Calculated properties

Calculations on a Ga atom (in CH3Ga; bonded to C, and to 2 N and Ga of the surface) of reacted GaMe3 (split into CH3Ga (on Ga and N) and 2 × CH3 (on Ga)) on bare, unpassivated (10-10) GaN (adsorbate coverage of 1.01 per nm²) with PBEsol ΔSCF on r²SCAN+rVV10 geometries (remark: not checked against measurements; other products may be lower) yield a Ga 2p3/2 BE shift vs. Ga with 3 C neighbors in gaseous Me3Ga of -0.11 eV. With PBEsol ΔSCF on r²SCAN+rVV10 geometries, we obtain for a surface Ga atom (bonded to H and 3 O; 0.1 Å above the adsorbate-free surface's top heavy atom) beside reacted GeH4 (split into GeH3 (on O) and H (on Ga)) on clean β-Ga2O3(010) surface (adsorbate coverage of 0.73 per nm²) (remark: its lab check passed, but had no case like this; the surface is metastable, as it has a lower form; other products may be lower) a Ga 2p3/2 relative binding energy (substrate line set to zero) of 0.00 eV.